DFT results

CrMoC [I4̄m2] (on the lattice of WMoC) was studied in PBEsol, where its density of states within about 0.2 eV of the Fermi level equals 0.852 states/eV per atom. Within PBE, RhCo [P-6m2] (+1% biaxial strain in the (0001) plane) is found to have a density of states within about 0.2 eV of the Fermi level of 1.177 states/eV per atom, a mean Fermi velocity of 3.420 10⁵ m/s, a spin polarisation near the Fermi level of -7.03 % and a largest spin moment on one atom of 1.911 μB. Within LDA, gamma-TiAl (-1.2% biaxial strain in the (100) plane) is found to have a density of states within about 0.2 eV of the Fermi level of 0.855 states/eV per atom, a mean Fermi velocity of 3.875 10⁵ m/s, an energy relative to the unstrained cell of 3.033 meV/atom and a mean in-plane stress, positive in tension of -2.696 GPa. Within PBEsol, Mo₃Fe₃Sn₂ [Amm2] (+1.2% uniaxial strain along [001]) is found to have a density of states within about 0.2 eV of the Fermi level of 0.649 states/eV per atom, a spin polarisation near the Fermi level of 0.58 %, a largest spin moment on one atom of 2.248 μB, an energy relative to the unstrained cell of 1.080 meV/atom and a uniaxial stress, positive in tension of 1.943 GPa. EuTiO3 [I4/mcm] (+1.2% biaxial strain in the (001) plane) was studied in LDA (remark: doubtful), where its density of states within about 0.2 eV of the Fermi level equals 0.780 states/eV per atom and its spin polarisation near the Fermi level equals 71.56 %. SnCu [R3̄m] was studied in vdW-DF-cx, where its density of states within about 0.2 eV of the Fermi level equals 0.361 states/eV per atom and its mean Fermi velocity equals 12.24 10⁵ m/s. Within SCAN, LaPtNiSi2 [I4mm] is found to have a density of states within about 0.2 eV of the Fermi level of 0.396 states/eV per atom. RuNiCu [P3m1] (on the lattice of CoNiCu) was studied in PBE, where its density of states within about 0.2 eV of the Fermi level equals 0.997 states/eV per atom.